Sr₂GeS₃ (space group C2/c, No. 15); DFT (r2SCAN); volume per atom 25.8 Å³ per atom
Ni₂PdSn₂ (space group P3m1, No. 156); PET-OMat-S (machine-learned potential); volume per atom 16.8 Å³ per atom
LiAgHgSnS₃Te (space group Cm, No. 8); PET-OMat-S (machine-learned potential); volume per atom 26.9 Å³ per atom
CoCu₃ (space group Cmcm, No. 63), UUDD spin arrangement; HISS (remark: doubtful: the result may owe much to the strain of another method's geometry); energy relative to the state initialized with parallel spins 21.88 meV per Co atom
ZrMoGaC (space group P3m1, No. 156); r2SCAN+rVV10; near-Fermi-level density of states (DOS, window half-width ≈ 0.4 eV) 0.438 states/eV per atom
NbW₃S₇Se (space group P3m1, No. 156); rev-vdW-DF2; volume per atom 18.5 Å³ per atom
TaV₂Rh₃Ni₆ (space group C2/m, No. 12), (100) biaxial strain, ε∥ = +4.5%, ε⊥ = 0; DFT (LDA); near-Fermi-level density of states (DOS, window half-width ≈ 0.4 eV) 1.058 states/eV per atom
elpasolite Cs₂KGaF₆; DFT (r2SCAN); volume per atom 18.1 Å³ per atom
rocksalt indium(III) nitride (space group Fm3̄m, No. 225); DFT (r2SCAN); a 4.655 Å; ρ 8.482 g cm⁻³; average nearest-neighbor distance 2.328 Å; vs lab value: InN (wurtzite, P63mc): density 6810 kg/m³ (300 K)
Ba₂PtPdPb₄ (space group Amm2, No. 38), in the Ba₂PtPdSn₄ lattice; DFT-PBEsol; near-Fermi-level density of states (DOS, window half-width ≈ 0.2 eV) 0.408 states/eV per atom
tin carbide (space group Imm2, No. 44); r2SCAN+rVV10 (remark: doubtful: it relaxed to a cell whose proportions differ from the given one's by over 8%); volume per atom 15.8 Å³ per atom
MoRh₂Pt (space group Pmm2, No. 25), uniaxial strain ∥ [010]: +2.25%; DFT (LDA); volume per atom 14.1 Å³ per atom
In₂TiN₃ (space group Cmmm, No. 65); r2SCAN+SOC; near-Fermi-level density of states (DOS, window half-width ≈ 0.4 eV) 0.336 states/eV per atom
SnGe₂SiTe₈ (space group P4̄, No. 81); DFT (r2SCAN) (remark: doubtful: it relaxed to a cell whose proportions differ from the given one's by over 8%); volume per atom 36.8 Å³ per atom
Ba₂CuNi₃P₈ (space group P4̄m2, No. 115), uniaxial strain ∥ [110]: -1.2%; DFT-PBEsol; volume per atom 17.4 Å³ per atom
post-aragonite calcium carbonate, under 4 GPa pressure; DFT (LDA) (remark: doubtful); effective mass of electrons 1.82 m_e
Hg₄Zn₃Te₇ (space group R3m, No. 160), R3m ordering, 14% unlike pairs; DFT (r2SCAN); energy per atom referenced to the R3m-ordered phase with 29% unlike pairs 0.108 meV atom⁻¹
In₂Al₂NP₃ (space group Pmm2, No. 25); hybrid DFT (HSE06); computed band-gap energy 0.87 eV
EuAgTeF (space group P4/nmm, No. 129); DFT (r2SCAN); formation energy per atom -2.10 eV per atom
Pt₃SiGe₄ (space group Pm, No. 6); PET-OMat-S (machine-learned potential); lowest optical phonon frequency at Γ (imaginary shown as negative) 48.11 cm^-1
C₈H₁₂S₄ (space group P1̄, No. 2), under 1.5 GPa pressure; HSE06+D3 (remark: doubtful); hole effective mass mh* harmonically averaged over directions 1.957 m_e
Pb₅Se₂I₆ (space group C2/m, No. 12); rev-vdW-DF2; hole effective mass mh* harmonically averaged over directions 1.379 m_e
MgP₂ (space group Cmce, No. 64); hybrid DFT (HSE06); computed band-gap energy 1.37 eV
Co₆ZnGe (space group P4/mmm, No. 123), spin-polarized, FM; rev-vdW-DF2; total magnetic moment per atom 0.98 μB per atom